formula; symmetry; theory; result
Fr5HCl4; Immm; r2SCAN+rVV10; "nearest-neighbour bond length d(Fr–H) 3.30 Å; nearest-neighbour bond length d(Fr–Cl) 3.49 Å"
tetragonal YbPd2SiP; I4mm, #107; DFT-r2SCAN; "nearest-neighbour bond length d(Si–P) 2.22 Å; nearest-neighbour bond length d(Pd–Si) 2.43 Å; nearest-neighbour bond length d(Yb–P) 3.07 Å"
cubic Ca2HgPb; Fm-3m, #225; DFT-r2SCAN; "nearest-neighbour bond length d(Ca–Hg) 3.33 Å; nearest-neighbour bond length d(Ca–Pb) 3.33 Å"
tetragonal WNi14Al; P4/mmm, #123; DFT-r2SCAN; "minimum Ni–Ni interatomic distance 2.46 Å; nearest-neighbour bond length d(Ni–Al) 2.49 Å; nearest-neighbour bond length d(W–Ni) 2.49 Å"
monoclinic Zn2MnO3; Cc, #9; r2SCAN+U; "nearest-neighbour bond length d(Zn–O) 1.97 Å; nearest-neighbour bond length d(Mn–O) 2.04 Å"
orthorhombic GdI3·9H2O; Pmmn, #59; r2SCAN+rVV10; "nearest-neighbour bond length d(O–H) 0.97 Å; nearest-neighbour bond length d(Gd–O) 2.41 Å; nearest-neighbour bond length d(H–I) 2.47 Å"
hexagonal Y3Co4Al12; P6_3/mmc, #194; DFT-r2SCAN; "nearest-neighbour bond length d(Co–Al) 2.31 Å; nearest-neighbour bond length d(Y–Al) 2.90 Å"
tetragonal La3Mo2N6; I4/mmm, #139; DFT-r2SCAN; "nearest-neighbour bond length d(Mo–N) 1.93 Å; nearest-neighbour bond length d(La–N) 2.47 Å"
EuV2PoO8; I-4m2; DFT-r2SCAN; "nearest-neighbour bond length d(V–O) 1.72 Å; nearest-neighbour bond length d(Po–O) 2.32 Å; nearest-neighbour bond length d(Eu–O) 2.39 Å"
hexagonal Zr2V3Fe; P6_3/mmc, #194; DFT-r2SCAN; "nearest-neighbour bond length d(V–Fe) 2.53 Å; nearest-neighbour bond length d(Zr–V) 2.91 Å"
hexagonal HfZrCS; P6_3mc, #186; DFT-r2SCAN; "nearest-neighbour bond length d(Hf–C) 2.28 Å; nearest-neighbour bond length d(Zr–C) 2.33 Å; nearest-neighbour bond length d(Hf–S) 2.66 Å"
monoclinic AuF (gold(I) fluoride); P2_1/m, #11; r2SCAN+rVV10; nearest-neighbour bond length d(Au–F) 2.14 Å